- wurtzite GaN (P63mc), Ir_{Ga}, charge +1, spin 1/2, about Cs symmetry, nucleus: Ga with 4 N at 1.94 to 1.98 Å, 3.26 Å from the atom with the most spin, mean of 2 alike: DD-PBE0 on HSE06 geometries (remark: the isotropic part lacks core polarization) isotropic hf interaction constant a of ⁶⁹Ga 37.5 MHz, ⁶⁹Ga anisotropic hyperfine parameter b (A∥ = a + 2b) 2.77 MHz